## aqueous conversion of [Ba(C3H2O4)(H2O)6] (dodecahedral, singlet, ligand bound by 2 carboxyl O) to [Ba(C3H2O4)(H2O)7] (capped square antiprismatic, singlet, ligand bound by 2 carboxyl O), balanced by liquid water; ligand, in any protonation state: malonate
ωB97M-V/SMD//B3LYP-D4 with 12 explicit outer waters and a learned potential's vibrations results
remark: not checked against measurements; unsure by about 10 kJ/mol
ΔG° at 25 °C: 1.0 kJ mol⁻¹